Calculated properties

According to r²SCAN, AgZnAl6 in Amm2 has a modulus of rigidity of 31.2 GPa, a Young modulus of 84.1 GPa, a Poisson's ratio of 0.35, a density ρ of 4.34 g/cm^3, a bulk modulus −V(∂P/∂V) of 92.5 GPa and an elastic anisotropy (universal index) of 0.37.
According to r²SCAN, trigonal NiRh$_{3}$Ga$_{2}$ in P-3m1 has a modulus of rigidity of 94.3 GPa, a Young modulus of 247 GPa, a Poisson's ratio of 0.31, a density ρ of 10.7 g/cm^3, a bulk modulus −V(∂P/∂V) of 218 GPa and an elastic anisotropy (universal index) of 0.44.
At the r2SCAN+U level, NiNbO4 in P2/c shows a modulus of rigidity of 63.1 GPa, a Young modulus of 169 GPa, a Poisson's ratio of 0.34, a density ρ of 5.75 g/cm^3, a bulk modulus −V(∂P/∂V) of 176 GPa and an elastic anisotropy (universal index) of 1.2.
According to r²SCAN, ScHfSb in P4/nmm has a modulus of rigidity of 41.1 GPa, a Young modulus of 108 GPa, a Poisson's ratio of 0.31, a density ρ of 8.37 g/cm^3, a bulk modulus −V(∂P/∂V) of 92.7 GPa and an elastic anisotropy (universal index) of 0.88.